DFT results

Formula; Case; Theory; Remark; Binding energy relative to ½ (Me2AlCl)2 in the gas phase (negative = more stable than the free molecule) [eV]
AlMe2Cl adsorbed on fluorinated bixbyite Y2O3(111), with 3.1 bridging F per nm²; associative (non-dissociative) adsorption at 0.52 nm⁻²; rev-vdW-DF2//r2SCAN+rVV10; not checked against measurements; -2.00